- GaCd2LiS4 in I-42m, V(Li)^× center, 32-atom cell: GGA-PBEsol (remark: doubtful: the moment doesn't fit the electron count, so bands are partly filled on this k-mesh) net spin moment of the cell 0.849 μB, largest spin moment on one atom 0.093 μB
- AlInLa in Pnma: HISS density of states within about 0.4 eV of the Fermi level 0.540 states/eV per atom